Computed values

Mo2 cluster on W(110), putative global minimum, unreacted with the surface / RPBE (remark: the same calculation in r2SCAN+rVV10 missed its lab check) / binding energy per atom against isolated adatoms (positive if bound) 0.07 eV / energy to detach one atom as an isolated adatom 0.14 eV / energy per atom relative to the bulk metal 0.53 eV / binding energy per atom against free atoms (positive if bound) 5.12 eV
the aqueous cleavage of the Si-Si bond of Si(OH)2F-SiH3 (a cluster model of silicon) by F⁻, 3 further explicit waters, etchant at 1 mol/L, associative path / ωB97M-V/SMD//B3LYP-D4 (remark: this method missed its lab check; the change with temperature is unreliable) / Gibbs energy barrier at 80 °C (largest rise from the reactants or any minimum reached first) 59.7 kJ/mol / log10 of the Eyring rate per bond in s⁻¹ (80 °C, 1 mol/L of etchant) 4.0
ZnInGaO4 (R3m, no. 160), point defect Rh_In / hybrid DFT (HSE06) (remark: less sure for a partly filled d or f shell; a charge may not be stable; the host's gap may be too narrow) / transition level above valence band (+2/+1) 0.13 eV / transition level below conduction band (+2/+1) 2.90 eV
(2×1)-reconstructed silicon (100) surface with one hydrogen atom bonded to each dimer atom, one impact of a neutral 25 eV Ar atom, incident along the normal, on a line that passes 1.92 Å from Si 1.2 Å below the top and 0.14 Å from Si 2.5 Å below the top, slab at 0 K, depths below the host's highest atom, negative above it / r2SCAN molecular dynamics (remark: one trajectory, not a mean) / distance from the projectile to its nearest atom (at 40.2 fs) 1.60 Å / distance from the projectile to its nearest atom (at 42.1 fs) 1.64 Å / distance from the projectile to its nearest atom (at 166.7 fs) 3.24 Å / distance from the projectile to its nearest atom (at 292.1 fs) 2.59 Å / distance from the projectile to its nearest atom (at 417.5 fs) 2.67 Å / distance from the projectile to its nearest atom (at 542.9 fs) 2.76 Å